DFT-r2SCAN predicts that UNiBa<sub>2</sub>O<sub>6</sub> (space group Fm-3m, No. 225) has a density of 7.66 g/cm³, an energy above competing phases of -13 meV/atom and a cohesive energy of 6.07 eV/atom. DFT-r2SCAN gives SnMgCu<sub>2</sub>Te<sub>4</sub> (space group I-42m, No. 121) a density of 5.41 g/cm³, an energy above competing phases of 24 meV/atom and a cohesive energy of 3.11 eV/atom. DFT-r2SCAN gives TaFeB (space group Pnma) a density of 12.31 g/cm³, an energy above competing phases of 35 meV/atom, a cohesive energy of 6.83 eV/atom and a states at Fermi level of 0.23 per eV per atom. r2SCAN+U predicts that MnNiMgO<sub>4</sub> (space group P4<sub>1</sub>22, No. 91) has a density of 4.69 g/cm³ and an energy above competing phases of -5 meV/atom. DFT-r2SCAN predicts that Ca<sub>9</sub>Ge<sub>3</sub>O<sub>2</sub> (space group P-3m1, No. 164) has a density of 3.15 g/cm³, an energy above competing phases of 59 meV/atom and a cohesive energy of 3.92 eV/atom. DFT-r2SCAN gives BiCa<sub>2</sub> (space group I4/mmm, No. 139) a density of 4.84 g/cm³, an energy above competing phases of -6 meV/atom and a cohesive energy of 3.09 eV/atom. r2SCAN+rVV10 predicts that ZnCN<sub>2</sub> (space group I-42d, No. 122) has a density of 3.42 g/cm³, an energy above competing phases of -121 meV/atom and a cohesive energy of 4.91 eV/atom. r2SCAN+rVV10 predicts that Al5Sb3Te3 (space group Cm) has a density of 4.38 g/cm³, an energy above competing phases of 14 meV/atom and a cohesive energy of 3.50 eV/atom. DFT-r2SCAN gives Zn<sub>2</sub>Y<sub>3</sub>Li (space group P-3m1, No. 164) a density of 4.79 g/cm³, an energy above competing phases of 33 meV/atom, a cohesive energy of 3.05 eV/atom and a states at Fermi level of 1.01 per eV per atom. DFT-r2SCAN gives TiRhZn (space group P-3m1) a density of 8.30 g/cm³, an energy above competing phases of 26 meV/atom, a cohesive energy of 4.51 eV/atom and a states at Fermi level of 0.46 per eV per atom. r2SCAN+rVV10 gives Sc<sub>2</sub>Te (space group C2/m, No. 12) a density of 5.06 g/cm³, an energy above competing phases of 84 meV/atom, a cohesive energy of 4.51 eV/atom and a states at Fermi level of 0.60 per eV per atom. r2SCAN+rVV10 gives Ga<sub>2</sub>Sr<sub>3</sub> (space group C2/c, No. 15) a density of 4.18 g/cm³, an energy above competing phases of 20 meV/atom, a cohesive energy of 2.77 eV/atom and a states at Fermi level of 0.64 per eV per atom. DFT-r2SCAN predicts that V<sub>4</sub>TaHf (space group P4/mmm, No. 123) has a density of 9.61 g/cm³, an energy above competing phases of 61 meV/atom, a cohesive energy of 5.49 eV/atom and a states at Fermi level of 0.74 per eV per atom. DFT-r2SCAN gives Tb<sub>4</sub>CBi<sub>2</sub> (space group I4/mmm, No. 139) a density of 9.38 g/cm³, an energy above competing phases of 1 meV/atom and a states at Fermi level of 0.71 per eV per atom. DFT-PBEsol predicts that Nb<sub>2</sub>Ta<sub>3</sub>Ti (space group Cmmm, No. 65) has a density of 12.36 g/cm³, an energy above competing phases of 35 meV/atom and a states at Fermi level of 1.64 per eV per atom. DFT-r2SCAN predicts that AgO (space group P4<sub>2</sub>/nbc, No. 133) has a density of 7.37 g/cm³, a cohesive energy of 2.67 eV/atom and a states at Fermi level of 0.156 per eV per atom. Experiment gives AgO (P21/c) a density of 7.5 g/cm³ (298 K). r2SCAN+rVV10 gives SmCrO4Br (space group C2/m) a density of 4.81 g/cm³ and an energy above competing phases of -7 meV/atom. DFT-r2SCAN gives RuZn<sub>15</sub>O<sub>16</sub> (space group P1, No. 1) a density of 5.79 g/cm³, an energy above competing phases of 90 meV/atom and a cohesive energy of 3.81 eV/atom. DFT-r2SCAN gives MgBiO<sub>3</sub> (space group R3, No. 146) a density of 7.43 g/cm³, an energy above competing phases of 78 meV/atom and a cohesive energy of 4.26 eV/atom. DFT-r2SCAN predicts that Zr<sub>5</sub>SrRa<sub>4</sub>O<sub>15</sub> (space group R-3m, No. 166) has a density of 7.43 g/cm³, an energy above competing phases of 13 meV/atom and a cohesive energy of 6.67 eV/atom. DFT-r2SCAN predicts that In<sub>16</sub>Ti<sub>47</sub>Sb (space group Cm, No. 8) has a density of 5.94 g/cm³, an energy above competing phases of 25 meV/atom, a cohesive energy of 4.27 eV/atom and a states at Fermi level of 0.57 per eV per atom. r2SCAN+U gives Ti<sub>2</sub>LiO<sub>4</sub> (space group P-1, No. 2) a density of 3.69 g/cm³ and an energy above competing phases of 70 meV/atom. r2SCAN+rVV10 gives Ag2HgSiSeS3 (space group Pc) a density of 5.67 g/cm³, an energy above competing phases of 29 meV/atom and a cohesive energy of 3.36 eV/atom. r2SCAN+rVV10 gives RhBi3 (space group Pnma) a density of 11.24 g/cm³, an energy above competing phases of 41 meV/atom, a cohesive energy of 3.50 eV/atom and a states at Fermi level of 0.52 per eV per atom. When RhBi3 (Pnma) is measured, the density is 11.34 g/cm³ (powder, 293 K, annealed at 250 C, immersion in CCl4). r2SCAN+U predicts that NiZnGeO<sub>4</sub> (space group P4<sub>1</sub>22, No. 91) has a density of 6.06 g/cm³ and an energy above competing phases of -27 meV/atom. r2SCAN+rVV10 predicts that AlSb2Se2Br4 (space group P-1) has a density of 4.40 g/cm³, an energy above competing phases of 1 meV/atom and a cohesive energy of 3.07 eV/atom. DFT-r2SCAN gives HgCu<sub>2</sub>S<sub>3</sub> (space group Imm2, No. 44) a density of 5.94 g/cm³, an energy above competing phases of 45 meV/atom and a states at Fermi level of 0.60 per eV per atom. DFT-r2SCAN gives PtZrLa (space group Pnma, No. 62) a density of 9.50 g/cm³, an energy above competing phases of 48 meV/atom, a cohesive energy of 5.95 eV/atom and a states at Fermi level of 0.98 per eV per atom. DFT-r2SCAN gives CaSiO<sub>3</sub> (space group C2/c, No. 15) a density of 3.09 g/cm³, an energy above competing phases of 41 meV/atom and a cohesive energy of 6.29 eV/atom. As measured, CaSiO3 (wollastonite (β), P-1) has a density of 2.9 g/cm³. DFT-r2SCAN predicts that Ca2La3Ge3 (space group P63/mcm) has a density of 5.05 g/cm³, an energy above competing phases of 0 meV/atom and a states at Fermi level of 0.11 per eV per atom. DFT-r2SCAN gives Y2CuGe (space group Amm2) a density of 5.77 g/cm³, an energy above competing phases of 37 meV/atom, a cohesive energy of 4.66 eV/atom and a states at Fermi level of 0.50 per eV per atom. DFT-r2SCAN gives ordered Ba<sub>0.5</sub>Sr<sub>0.5</sub>O (space group P4/mmm, No. 123) a density of 5.51 g/cm³, an energy above competing phases of 52 meV/atom and a cohesive energy of 5.19 eV/atom.